Computed values

- Sc₃SiC [Pm-3m]: SevenNet-l3i5 (machine-learned potential) GH 62.10 GPa, modulus of elasticity (Hill average) 157.5 GPa, C11 247.2 GPa, C12 45.93 GPa, C44 44.47 GPa, Poisson's ratio (Hill) 0.268
- Mg₂MoPd₉ [P4/mmm], neutral antisite palladium on the molybdenum sublattice, 48-atom cell, chemical potentials of the pure elements: hybrid DFT (HSE06) (remark: doubtful: it includes the strain energy of another functional's geometry) E_form 0.1 eV